First-principles data

We ran DD-r2SCAN on a C$_\text{O}$ center in ordered Hf$_{0.5}$Zr$_{0.5}$O$_{2}$ (#7) (on the O site with 2 Hf + 2 Zr neighbours at a mean 2.19 Å, net spin 1 μB at charge +3 and 0 μB at charge +2) (remark: it has rearranged away from the named sites; the host also self-traps holes; such barriers missed their lab check, and real ones can be far lower) and found that its classical hole capture barrier at charge +2 from the configuration coordinate diagram is 1.04 eV and its activation barrier for capture of a hole at charge +2, Marcus model is 1.05 eV.
We ran DD-r2SCAN on Al on In's site next to Si on In's site in bixbyite In2O3 (Ia-3) (in its lowest form at each charge) (remark: not checked against measurements) and found that its P$_{min}$ (q = +1, E$_{F}$ at VBM), lowest principal value of the elastic dipole tensor P$_{ij}$ (P > 0 for expansion) is -26.5 eV, its middle of the three eigenvalues of the elastic dipole P, charge state q = +1, Fermi level pinned at the VBM, P > 0 for expansion is -22.8 eV and its highest elastic dipole principal value for the defect with charge +1, Fermi level at the top of the valence band (expansion positive) is -12.2 eV.
We ran HSE06 on the Nb$_\text{Zr}$-La$_\text{Zr}$ associate in m-zirconia (in its lowest form at each charge) (remark: the pair may not be bound; not checked against measurements) and found that its E(−2/−1) - E$_{VBM}$ is 4.67 eV, its ∂(ε(-1/-2) − E$_{VBM}$)/∂P is 23 meV/GPa and its pressure coefficient of E$_{C}$ − ε(-1/-2) is -27 meV/GPa.
We ran HSE06-D3(BJ)//r2SCAN+rVV10 with a ωB97M-V cluster correction on the etch step (*NH)SiF(CH3)2 + HF(g) + NH3(g) → *NH2 + NH3(g) + SiF2(CH3)2(g) (HF breaking the last Si-N back bond, with NH3 as the proton's relay) on OH-terminated SiO$_{2}$(101) (α-cristobalite, single silanols, 4.9 OH nm⁻²) (1.63 nm² cell) (remark: not checked against measurements; a proton is already shared or passed in the adsorbed state) and found that its energy change on co-adsorbing the two unreacted molecules (negative means bound) is -1.48 eV.
When a Mn$_\text{i}$ center in ordered Mg$_{0.125}$Zn$_{0.875}$Se (#216) (an ordered alloy, with the pure elements as reservoirs) is calculated with HSE06 (remark: a lower state may be missing; a hybrid suits this metal reservoir poorly; not checked against measurements), the formation energy for E$_{F}$ in the middle of the band gap is 0.32 eV, the defect charge state q (E$_{F}$ at midgap) is 2 e, the formation energy in the +2 charge state with the Fermi level at the valence band maximum is -2.18 eV and the formation energy in the +1 charge state with the Fermi level at the valence band maximum is -0.14 eV.
When an H atom (neighbours Ga at 1.69 Å (which has 3 O), In at 1.87 Å (4 O); nearest O at 2.71 and 2.73 Å) at an O vacancy holding two H (charge +2; as one H on metal and a hydroxyl; the missing O was bonded to 2 In and 1 Ga; nearest metals Ga at 1.8 Å, In at 2.1 Å, In at 2.5 Å, Ga at 2.9 Å and Zn at 3.1 Å) in amorphous oxide with a metal composition of In:Ga:Zn = 2:3:1 is calculated with r2SCAN (remark: such values missed their lab check, which had only other elements; a learned potential made the glass), the ²H quadrupole coupling constant C_Q is 0.084 MHz and the η (EFG) is 0.08.
We ran r2SCAN on I-doped ZnSe (F-43m, 3.4×10²⁰ cm⁻³, 1.56% of Se sites substituted) (periodic array of neutral dopants, at the undoped r2SCAN lattice, no spin-orbit coupling) (remark: the same calculation in HSE06 missed its lab check) and found that its calculated doping-induced band gap change between the host-like band edges is 0.005 eV.
We ran TASK on r2SCAN geometries on P-4m2 GaAlAs$_{2}$ with 6.8×10²⁰ Cd atoms/cm³ occupying 6.25% of the Ga positions (ordered alloy, periodic array of neutral dopants, at the undoped r2SCAN lattice, no spin-orbit coupling) (remark: the same calculation in HSE06 missed its lab check) and found that its calculated doping-induced band gap change between the host-like band edges is -0.053 eV.
When O$_{3}$ on the (10$\bar{1}$5) face of ruthenium precovered by 1,3-cyclohexadiene at 1.2 per nm² (1.69 nm² cell, chd: 1,3-cyclohexadiene) is calculated with r2SCAN+rVV10//rev-vdW-DF2 (remark: the same calculation in rev-vdW-DF2 missed its lab check on clean surfaces; includes a transfer of charge that depends on the cell, and is probably overstated; an adsorbed state may be short-lived; only a state on top of the layer, and a chemisorbed one may have been missed; it may split as it lands), the energy of adsorption (negative = exothermic) is -0.71 eV.
When Li on Ga's site in β-Ga2O3 (C2/m) (charge 0, spin 1, on the Ga site with 4 O at a mean 1.84 Å, about C1 symmetry, nucleus: O with 3 Ga at 1.85 to 1.93 Å, 2.72 Å from the atom with the most spin) is calculated with HSE06, the ¹⁷O principal hyperfine coupling constant (smallest in magnitude) is 0.19 MHz, the ¹⁷O principal hyperfine coupling constant (middle by magnitude) is -1.63 MHz, the ¹⁷O principal hyperfine coupling constant (largest in magnitude) is -10.2 MHz and the A$_{iso}$^core(¹⁷O) is 3.14 MHz.
When BH$_{3}$(ads) → BH$_{2}$(ads) + H(ads) on Me-amd-precovered (2.5 nm⁻²) Rh(111) (1.57 nm² cell, Me-amd: N,N'-dimethylacetamidinate) is calculated with harmonic transition-state theory on rev-vdW-DF2 (remark: this method missed its lab check on clean surfaces' barriers; any barrier to entering the layer is left out), the log10 of the reactive sticking probability at 300 °C, assuming no blocking by the layer is 0.0.
We ran LAK on r2SCAN geometries on a Ga atom (bonded to 5 O; 3.04 Å from the defect) at an O vacancy holding two H (charge +2; as one H on metal and a hydroxyl; the missing O was bonded to 3 Ga; nearest metals Ga at 1.6 Å, Ga at 2.6 Å, Ga at 3.0 Å, Ga at 3.3 Å and Ga at 3.3 Å) in amorphous Ga-Zn oxide (Ga:Zn = 5:1) (remark: such values missed their lab check; a learned potential made the glass) and found that its ⁷¹Ga C_Q is -15.5 MHz.